First-principles data

When La on Hf's site next to W on Hf's site in HfZrO4 in Pc (polar orthorhombic phase, Hf and Zr in alternate (001) planes, charge -1, spin 1, about C1 symmetry, nucleus: Zr with 7 O at 2.03 to 2.26 Å, 3.45 Å from the atom with the most spin) is calculated with r2SCAN on HSE06 geometries (remark: hardly checked against measurements for such a metal; the isotropic part lacks core polarization; in a test radical the isotropic part was over 25% off the all-electron value), the ⁹¹Zr dipolar hyperfine term T (A∥ = a_iso + 2T) is -0.28 MHz.
When the C_O-Ti_Zr complex in m-ZrO2 (charge -1, spin 1/2, on the O site with 4 Zr at a mean 2.21 Å, about C1 symmetry, nucleus: Zr with 6 O at 2.04 to 2.32 Å and 1 C at 2.26 Å, 2.26 Å from the atom with the most spin) is calculated with HSE06 (remark: hardly checked against measurements for such a metal; this charge is never the stable one; the isotropic part lacks core polarization), the ⁹¹Zr dipolar hyperfine term T (A∥ = a_iso + 2T) is -5.38 MHz.